Simulation summary

AcN (actinium nitride) in P6₃mc, (112̄0) surface by r²SCAN+rVV10 => ionization energy 1.86 eV
chalcopyrite BeSiN2 in I-42d, (110) surface by r2SCAN => ionization energy 6.37 eV
UB₂O₆ (uranyl metaborate) in C2/c, (001) surface by r²SCAN+rVV10 => ionization energy 8.29 eV
La₃CuTiS₇ in P6₃, (101̄0) surface by r2SCAN => ionization energy 5.71 eV
ZnSnCl₆ in P312, (21̄1̄2) surface by r²SCAN+rVV10 => ionization energy 8.25 eV
pyrite-type cobalt phosphosulfide, (100) surface, no spin by r2SCAN => ionization energy 5.33 eV
BaNiTeO₆ in P312, (0001) surface, no spin by r²SCAN+rVV10 => ionization energy 3.62 eV
BaAl₂ThN₄ in P2₁, (100) surface by r²SCAN+rVV10 => ionization energy 2.16 eV